First-principles data

Calculations on gaseous Si(CF3)F⁺ (doublet, cation of: fluoro(trifluoromethyl)silicon) with ωB97X-D3(BJ) yield a Si-C distance of 2.231 Å, a Si-F distance (center to ligand) of 1.553 Å and a C-Si-F angle of 102 degrees.